crystal & space group & case & theory & remark & result \\
\hline
monoclinic Mo$_{3}$TaGe$_{7}$Si & Pm & W$_\text{Mo}$ (next to 9 Ge), substituted fraction x = 1/6 & r²SCAN & - & substitution energy 0.61 eV \\
orthorhombic InCuAg$_{3}$ & Pnma & - & PET-OMAD-S (machine-learned potential) & - & bulk modulus 102 GPa \\
Pd5Zn2Al & I4/mmm & - & PBEsol & - & bulk modulus 179 GPa \\
Pb5SSe3Te & I4mm & (100) surface, 6.5 Å film & BLYP & - & electron affinity 3.69 eV \\
monoclinic Y$_{5}$TeSe$_{5}$ (010) & C2/m & 8.6 Å thick & r²SCAN & - & density of states within about 0.2 eV of the Fermi level 0.345 states/eV per atom \\
orthorhombic Hg$_{2}$CdS$_{3}$ & Cmc2$_{1}$ & - & HISS+SOC & - & computed band gap 1.43 eV \\
cubic InAgAuY (110) & F$\bar{4}$3m & 9.7 Å thick & PBEsol & - & surface energy 1.14 J/m2 \\
monoclinic HgSn$_{2}$Se$_{3}$ & C2/c & Te$_\text{Se}$ (4-fold site), substituted fraction x = 1/12 & revM11 & doubtful & computed widest gap near the Fermi level 4.934 eV; computed gap between filled and empty levels 4.934 eV \\